Calculated properties

We ran r2SCAN meta-GGA on V4Mo3Rh [Pmmm] and found that its average V Bader charge is 0.78 e, its average Mo Bader charge is -0.59 e and its average Rh Bader charge is -1.35 e.
We ran r²SCAN+rVV10 shifted to the HSE06 gap on C17H16O3S [No. 2] and found that its n(589 nm) nearly ⊥ bc is 1.71, its n (λ = 589 nm, E at 15° to b) is 1.85 and its RI at 589 nm (14° from the c axis) is 2.01.
We ran r2SCAN meta-GGA on RbAg2AsO4 [No. 121] and found that its energy separation ΔE to the next valence band is 0.76 eV.
We ran r2SCAN meta-GGA on the Ti-Zn-Ga compound Ti4ZnGa11 [No. 99] and found that its 11 component of the elastic stiffness tensor in Voigt notation is 220 GPa, its 12 component of the elastic stiffness tensor in Voigt notation is 65.9 GPa, its 13 component of the elastic stiffness tensor in Voigt notation is 59.0 GPa, its 33 component of the elastic stiffness tensor in Voigt notation is 203 GPa, its 44 component of the elastic stiffness tensor in Voigt notation is 66.4 GPa and its 66 component of the elastic stiffness tensor in Voigt notation is 93.0 GPa.